Calculated properties

clean RuAl(110) surface, Ru atom (bonded to 6 C, and to 2 Ru and 2 Al of the surface) of intact adsorbed RuCp2, areal coverage of 1.00 per square nanometer | r2SCAN ΔSCF on r2SCAN+rVV10 geometries (remark: its lab check passed, but had no case like this; partly dissociated, with a bond stretched by over 18%; its calibration, in a metal, may not carry over; at best metastable, as a reacted form is lower; less sure for a transition metal in a compound) | BE(Ru 3d5/2) relative to the Fermi edge with single-line experimental calibration 279.70 eV
cubic AlP, Rh_Al | HSE | full width at half maximum of the emission band at room temperature for electron capture at charge +1 0.31 eV
gallium zinc oxide (amorphous, 1 Ga per 5 Zn), Zn atom (bonded to 4 O; 3.46 Å from the defect) at an O vacancy (charge +2; the missing O was bonded to 1 Ga and 3 Zn; nearest metals Zn at 1.8 Å, Zn at 2.1 Å, Zn at 2.3 Å, Ga at 2.5 Å and Zn at 3.2 Å) | HSE06 on r2SCAN geometries (remark: such values missed their lab check; a learned potential made the glass) | ⁶⁷Zn quadrupolar coupling constant C_Q 23.2 MHz
gas-phase ion-pair formation e⁻ + P(NMe2)3 → P(NMe2)2⁺ + NMe2⁻ + e⁻ | CCSD(T)//ωB97X-D3(BJ) (remark: not checked against measurements) | Eth (thermochemical, 0 K) 7.93 eV
bare β-Ga2O3(010), surface Ga atom (bonded to 5 O; 1.7 Å below the adsorbate-free surface's top heavy atom) beside intact adsorbed hexafluoroacetylacetone (enol), coverage 0.73 per nm² | HSE06 ΔSCF on r2SCAN+rVV10 geometries (remark: its lab check passed, but had no case like this; the surface is metastable, as it has a lower form; its calibration, in a metal, may not carry over; at best metastable, as a reacted form is lower; a bond of the surface opens) | binding energy Eb of the gallium 2p3/2 level with respect to the vacuum level of the surface without adsorbates (calibrated to one measured line) 1123.26 eV
aqueous conversion of [Ge(C7H4O3)(OH)3]⁻ (trigonal bipyramidal, singlet, ligand bound by 1 carboxyl O and 1 phenolic O) to [Ge(C7H5O3)(OH)4]⁻ (trigonal bipyramidal, singlet, ligand bound by 1 carboxyl O, protonated at phenolic O), balanced by liquid water; ligand, in any protonation state: salicylate | ωB97M-V/SMD//B3LYP-D4 with 12 explicit outer waters and a learned potential's vibrations (remark: not checked against measurements; unsure by about 10 kJ/mol) | ΔG°(25 °C) 13.0 kJ/mol
reaction of Al(CH3CH(CH2)CH3)2* with ZrCl4* to Al(CH3CH(CH2)CH3)2Cl* + ZrCl3* on the Al-terminated (110) face of D023 ZrAl3 | optB88-vdW//rev-vdW-DF2 (remark: the same calculation in rev-vdW-DF2 missed its lab check; further bonds break past the saddle) | activation barrier with respect to the separately adsorbed reactants 0.99 eV
Ni interstitial in a-GeSe, +3 charge state, Fermi level at the middle of the gap, averaged over supercells using the most stable site in each | HSE06 on r2SCAN geometries (remark: not checked against measurements; a learned potential made the glass; an electronic state is unsure; charge or spin leaves the guest in some cells) | solution energy relative to a free Ni atom -2.53 eV
gallium zinc oxide (amorphous, 1 Ga per 2 Zn), Ga atom (bonded to 4 O; 3.98 Å from the defect) at interstitial H (charge -1; as a hydroxyl; nearest metals Ga at 2.5 Å, Zn at 2.6 Å, Ga at 2.7 Å, Zn at 2.7 Å and Zn at 2.7 Å) | LAK on r2SCAN geometries (remark: such values missed their lab check; a learned potential made the glass; metals trap two of the electrons, and in HSE06 such forms are almost never as stable as charge +1) | ⁷¹Ga quadrupole coupling constant (C_Q) -12.1 MHz
surface reaction SiI3_ads → SiI2_ads + I_ads on C54-type TiSi2(131) terminated by both Si and Ti atoms (axis convention a < b < c) | r2SCAN+rVV10//rev-vdW-DF2 (remark: the same calculation in rev-vdW-DF2 missed its lab check) | activation energy from the adsorbed reactant 0.05 eV
LuAlSi (Cmcm, orthorhombic) | PBEsol + Boltzmann transport (remark: the same calculation in r2SCAN missed its lab check) | electron mean free path in the a direction at 295 K, as the ρλ product over the electron-phonon resistivity 11.1 nm | b-axis electron mean free path at 295 K, ρλ/ρph 10.9 nm | λc at 295 K, electron mean free path from (ρλ)_c/ρph,c 14.1 nm | a-axis electron mean free path at 295 K (current-weighted average) 12.5 nm | b-axis electron mean free path at 295 K (current-weighted average) 11.5 nm | electron mean free path along [001], weighted by contribution to the current, at 295 K 16.1 nm
surface reaction H2(ad) → 2 H(ad) on Ru(10-15) with coadsorbed acetylacetonate (acac) at 2.4 nm⁻², 1.69 nm² cell, acac: acetylacetonate | rev-vdW-DF2 (remark: this method missed its lab check on clean surfaces' barriers; it may split as it lands) | activation energy from the adsorbed reactant 0.07 eV
silanol-terminated SiO2(101) in the α-cristobalite structure, αOH = 4.9 OH/nm² (single silanols only), reaction O-SiH2I* + OH → O-SiH2(OH)* + I (ligand's substitution by a radical; following O-H* + SiH2I2 → O-SiH2I* + HI; the grafted Si is bonded to one O of the surface), cell cross-section 1.63 nm² parallel to the surface | HSE06-D3(BJ)//r2SCAN+rVV10 with a ωB97M-V cluster correction (remark: not checked against measurements; the products apart lie too high, without the free I atom's spin-orbit coupling) | ΔE_rxn from the separated reactants to the separated products -2.21 eV | desorption energy E_des (gaseous product) 0.24 eV
polar orthorhombic ZrO2 (space group Pca2₁), -2% biaxially strained (011) film, homogeneous polarization reversal by polar/spacer layer interchange | LDA (remark: not checked against measurements) | barrier height for polarization switching 30.4 meV per formula unit | half the switched polarization along c 59.8 μC cm⁻²
pristine Ta(110), surface Ta atom (bonded to H and 10 Ta, and to O of the adsorbate; 0.1 Å above the adsorbate-free surface's top heavy atom) beside reacted iPrOH (split into C3H7O (on Ta) and H (on Ta)), areal coverage of 0.81 per square nanometer | RPBE ΔSCF on r2SCAN+rVV10 geometries (remark: other products may be lower) | BE(Ta 4f7/2) relative to the Fermi edge with single-line experimental calibration 22.22 eV | binding energy offset of the tantalum 4f7/2 photoemission peak from the substrate's own peak 0.65 eV
Ge3≡Ge• dangling bond near the GeO2/Ge(111) interface, 0.9 Å into the Ge from interface 2, total charge 0, reaction: Ge• + H2 → Ge-H + H | HISS (remark: one path at one site in one model; the released atom ends up bonded, not free; not checked against measurements) | activation barrier in the forward direction 1.39 eV | back-reaction barrier, Eb,rev 0.77 eV | reaction energy 0.62 eV
V2AlC (P63/mmc), La migration by the vacancy mechanism, on Al's site, paired with a vacancy of Al | RPBE on r2SCAN geometries (remark: the same calculation in r2SCAN missed its lab check; may not be converged with the cell's size) | activation energy of diffusion at a fixed vacancy concentration 0.01 eV
interstitial O in the near-interface region of the Al2O3/Ga-terminated GaAs(001) system, 8.1 Å into the GaAs from interface 2, the lower cation-terminated (001) face of GaAs against Al2O3, bonded to 1 As + 1 Ga at charge 0, bonded to 4 Ga at charge -2 | HSE (remark: one site in one model; this method missed its lab check) | 0/-2 CTL relative to the GaAs VBM 1.21 eV | thermodynamic transition level (0/-2), energy below the conduction band edge of GaAs 0.04 eV | ε(0/-2) − E_VBM, a-Al2O3 4.02 eV | (0/-2) charge transition level below the CBM of amorphous Al2O3 1.42 eV
substitutional Mg on the Ga site near the interface of Al2O3 on GaN(0001), Al2O3/GaN interface 1, gallium-polar (0001) orientation of the GaN, 0.6 Å into the GaN | HISS (remark: one site in one model; the same calculation in HSE06 missed its lab check) | 0/-1 CTL relative to the GaN VBM 0.36 eV
gas-phase dissociative electron attachment e⁻ + WCl5(OSiMe3) → WCl4(OSiMe3) + Cl⁻ | ωB97M-V//ωB97X-D3(BJ) (remark: not checked against measurements; far from the other functionals) | Eth (thermochemical, 0 K) -1.62 eV
Pd_2 on β-Si3N4(10-10) (4.5 NH2 nm⁻² and 4.5 NH nm⁻²), before reaction with the surface | HSE06+D3(BJ)//r2SCAN+rVV10 (remark: the same calculation in r2SCAN+rVV10 missed its lab check) | energy change on going from the flat-lying to the heaped or upright form 0.40 eV
SiCl4 adsorbed on the Cl-precovered (6.9 nm⁻²), Ni/Si-terminated NiSi(111) surface, 1.16 nm² of surface per periodic cell | rev-vdW-DF2 | chlorine–silicon bond length in the adsorbate 2.04 Å
hexagonal La2O3, Ge_La, charge -2, spin 1/2, about C1 symmetry, nucleus: La with 7 O at 2.34 to 2.81 Å, 3.89 Å from the atom with the most spin | r2SCAN on HSE06 geometries (remark: this charge is never the stable one) | N↑ − N↓ in the atom's Voronoi cell 0.006 electrons
c-In2O3, Mo_In-N_O complex, charge +2, on the In site with 6 O at 2.13 to 2.23 Å, atom: O with 1 Mo at 1.90 Å and 3 In at 2.30 to 2.42 Å, 1.9 Å from the defect | HSE06 ΔSCF on r2SCAN geometries (remark: such values missed their lab check) | ΔEB(O 1s) relative to the perfect crystal 1.35 eV
As at the Ga site near the interface of pseudomorphic In0.5Ga0.5As on an InP(001) substrate, in In0.5Ga0.5As, 2.3 Å from interface 1, bonded to 4 As atoms | r²SCAN (remark: one site in one model; the same calculation in HSE06 missed its lab check) | defect effective U parameter centered on charge state +1 0.31 eV | defect effective U parameter centered on charge state 0 0.90 eV
pristine Ag(111), Cl atom (in Cl4Mo; bonded to Mo, and to Ag of the surface; one of 3 alike) of the adsorbed product of the step MoCl5 → MoCl4* + Cl*, areal coverage of 0.87 per square nanometer | r2SCAN+rVV10 (remark: may be in another magnetic state; the product may have lower forms) | d(Cl–Mo) 2.44 Å | d(Cl–Ag_surf) 2.66 Å | height above the topmost non-hydrogen atom of the adsorbate-free surface 2.4 Å
indium zinc oxide (amorphous, 1 In per 3 Zn), O atom (bonded to 4 Zn; 3.07 Å from the defect) at two interstitial H from a split H2 (charge 0; as one H on metal and a hydroxyl; the metals nearest to either H are Zn at 1.6 Å, Zn at 1.7 Å, Zn at 2.5 Å, Zn at 2.5 Å and In at 2.7 Å) | r²SCAN (remark: such values missed their lab check; a learned potential made the glass; includes a lasting rearrangement of the glass) | nuclear quadrupole coupling constant C_Q of ¹⁷O -1.48 MHz | asymmetry parameter η of the electric field gradient tensor 0.48
SnO2 (amorphous), reaction Sn-O + H2 → Sn-H + H-O of one molecule with one Sn-O bond, single reaction site chosen for low ETS and low E_product, 1.93 Å bond, first shell of attacked Sn: 5 O, of leaving O: 2 Sn, θ(Sn–O–Sn) = 128° | transition-state theory on r2SCAN+rVV10 (remark: not checked against measurements; a learned potential made the glass; reducing the cations instead may be far more favourable; the attacked bond doesn't fully break; no tunnelling or back reaction) | decadic logarithm of the kinetic prefactor in s⁻¹ with the zero-point vibrational term at 25 °C 14.2 | decadic logarithm of the kinetic prefactor in s⁻¹ with the zero-point vibrational term at 400 °C 13.4 | decadic logarithm of the kinetic prefactor in s⁻¹ with the zero-point vibrational term at 900 °C 13.2
bare a-Al2O3, etch step (*Cl)(*O)(*OH)2AlCl2 → the surface without it + AlCl3(g) (AlCl3 leaving; once the site has reacted with 3 HCl), at the Al that starts bonded to O at 1.87, O at 1.94, O at 1.99, Cl at 2.25, Cl at 2.35 and Cl at 2.43 Å, whose 1.94 Å bond breaks, whose 1.87 Å bond breaks, whose 1.99 Å bond breaks, 1.11 nm² cell | RPBE//r2SCAN+rVV10 (remark: not checked against measurements; a higher saddle may lie on the way; it's only for a move to another site; one patch of a glass that a learned potential made; the saddle covers only part of the step; the saddle may be that of another motion) | reaction barrier with an intermediate as the reference 1.53 eV | reverse energy barrier ΔE‡ relative to an intermediate 1.06 eV | effective barrier (largest energy rise from an earlier to a later state along the pathway, including desorption) 2.05 eV
wurtzite AlN (P63mc), Mn on Al's site, charge +1, spin 3/2, about Cs symmetry, nucleus: Al with 4 N at 1.87 to 1.94 Å, 3.11 Å from the atom with the most spin, mean of 2 alike | HSE | ²⁷Al CQ 4.57 MHz | ηQ 0.69 | N↑ − N↓ in the atom's Voronoi cell 0.007 electrons | spin-up minus spin-down s occupation in the atom's PAW sphere 0.002 electrons | PAW-sphere p spin population of the atom 0.004 electrons | Nd↑ − Nd↓ in the atom's PAW sphere 0.001 electrons
O vacancy near the amorphous La2O3/amorphous SiO2 interface, 0.1 Å deep in the a-SiO2 layer measured from interface 2, bonded to 2 La and 1 Si | HSE (remark: one site in one model; a metastable level; a nearby site is lower; a lower state of another sort isn't counted; includes a wider rearrangement of the stack; not converged with the cell's size; this method missed its lab check; includes rebonding) | Franck–Condon (vertical) transition level from charge +1 to +2, above Ev of a-La2O3 -0.09 eV | ionic relaxation energy in charge state +2 after a vertical transition from charge state +1 3.77 eV | configuration-coordinate difference ΔQ between the +2 and +1 charge states 32.1 amu^½ Å
Si3H8* → SiH3SiH2* + SiH3* on Si-terminated TaSi2(10-12) with 7.9 CH3O nm⁻² preadsorbed, 1.53 nm² of surface per periodic cell | harmonic transition-state theory on r2SCAN+rVV10//rev-vdW-DF2 (remark: the same calculation in rev-vdW-DF2 missed its lab check on clean surfaces' barriers; the surface itself rearranges; the layer rearranges into a lower form than its reference; an adsorbed state may be short-lived; it may split as it lands; the layer has a lower arrangement that the search missed; counts from the reactant's rearranged layer; the top may be too high, as its layer is in a higher form than the reactant's; the search may have missed a lower arrangement of the layer; may include a further rebuilding of the surface; getting through the layer probably has a higher barrier; only an estimate, as no saddle converged) | log10 kf(200 °C) in s⁻¹ -4.6 | log10 kf(300 °C) in s⁻¹ -2.1 | log10 kf(400 °C) in s⁻¹ -0.3